- BaPbRuGe2 in I4mm: LDA calculated bandgap 0.0 eV
- MoSbF6 in P-3: r2SCANh (remark: not the ground state) highest spin magnetic moment among all atomic sites 2.604 Bohr magnetons
- Sr2ScAgO6 in Fm-3m: PBEsol formation energy per atom -2.1 eV atom⁻¹
- Mg3Hg2S3Te2 in I-4m2: r²SCAN electron effective mass m* 0.15 m₀
- Ca2LaTaO6 in R-3: SOGGA θD^el 452.4 K
- MgIn2 in I4/mmm, uniaxially strained by +4.5% along [110], zero transverse strain: LDA DOS within ~0.2 eV of EF 0.436 states/eV per atom, ⟨vF⟩ 11.17 10⁵ m/s, energy difference ΔE with respect to the unstrained lattice 6.430 meV atom⁻¹, σ_uniaxial (tensile > 0) 2.362 GPa
- CdHgS2 in Pna2_1, under biaxial strain of -1.5% in the (001) plane: mTASK calculated bandgap 1.6 eV
- PtCu2Al3 in P4/mmm: EAM (force field) (remark: doubtful: it relaxed to a cell whose proportions differ from the given one's by over 8%; without LO-TO splitting) highest-frequency Γ mode without LO–TO splitting 288 1/cm
- Hg2Zn5S7 in I-4m2: DD-PBE0 calculated direct band gap 1.769 eV
- Ga3AlN4 in P3m1, ε_[0001] = -0.8%, uniaxial: PBEsol electron effective mass m* 0.21 m₀
- Ta12CoRh3 in Fm-3: r²SCAN formation energy per atom -0.3 eV atom⁻¹
- CsRbNiH4 in I-4m2: HSE06 D_calc 3.033 g/cm³, average nearest-neighbor distance 1.968 Å, lattice parameter a 6.153 Å, c 8.130 Å, mean Ni-site bond distance (CN = 4) 1.537 Å
- Li10Zn4O9 in P4_2/nmc, under biaxial strain of +0.5% in the (001) plane: r2SCAN+D3(BJ)-ATM electron effective mass m* 0.53 m₀
- C8H10N2O6 in P1, at a pressure of 3 GPa: evGW0@r2SCAN calculated bandgap 5.3 eV
- Ta2Nb2CrN5 in P-6m2: PBEsol atomic volume 10 A^3/atom
- SrMgAg5 in I-4m2, under biaxial strain of +1% in the (001) plane: r²SCAN atomic volume 21 A^3/atom
- CaCu2In2S5 in P1: PBEsol (remark: doubtful: the gap is so narrow that the bands may be inverted) electron effective mass m* 0.10 m₀
- Rh5TlAl4 in P4/mmm, +2.4% shear strain between [100] and [001]: HSE03 DOS within ~0.2 eV of EF 0.223 states/eV per atom, energy difference ΔE with respect to the unstrained lattice 1.308 meV atom⁻¹, shearing stress (τ) 1.249 GPa
- mitrofanovite Pt3Te4 in R-3m, at a pressure of 2 GPa: SOGGA DOS within ~0.2 eV of EF 0.310 states/eV per atom
- LaYRu2CSi2 in Cm: PET-OMat-S (machine-learned potential) lowest zone-center optical phonon frequency (negative if imaginary) 123.8 1/cm
- HfNb2WC4 in R3m: PBEsol DOS within ~0.2 eV of EF 0.314 states/eV per atom, G_Hill 216.9 GPa, VRH-averaged elastic modulus E 530.5 GPa, single-crystal elastic constant C11 595.1 GPa, single-crystal elastic constant C12 159.1 GPa, single-crystal elastic constant C13 202.5 GPa
- Rh2RuAl4 in R3m, under biaxial strain of +1% in the (0001) plane: PBEsol atomic volume 15 A^3/atom
- Mg5Y in P4/mmm: MACE-MPA-0 (machine-learned potential) formation energy per atom 0.0 eV atom⁻¹
- Mn3CuAl4 in Pmmm, under biaxial strain of +2.4% in the (001) plane: MS-B86bl net magnetization 0.9 Bohr magnetons per atom
- VRuCoPd in Pmmm: PBEsol formation energy per atom -0.1 eV atom⁻¹
- β-tridymite SiO2 in P6_3/mmc, +0.75% shear, axes [11-20] and [0001]: HSE06 (remark: doubtful) orientationally averaged effective hole mass (harmonic average) 1.410 m₀
- Li2HgSiSSe3 in Cm: PET-MAD-S 1.6 (machine-learned potential) (remark: without LO-TO splitting) highest-frequency Γ mode without LO–TO splitting 489 1/cm
- FePO in P2_1/c: LDA net magnetization 0.3 Bohr magnetons per atom
- 4H-Ge in P63/mmc, +1.5% shear strain between [0001] and [11-20]: MACE-MPA-0 (machine-learned potential) lowest zone-center optical phonon frequency (negative if imaginary) 57.89 1/cm
- NbMn2Te6 in C2/m: rVV10 formation energy per atom -0.2 eV atom⁻¹
- PtCu5 in Cmmm, at a pressure of 5 GPa: PBEsol bulk elastic modulus 213 GPa
- TaAu3 in P-6m2: EAM (force field) atomic volume 18 A^3/atom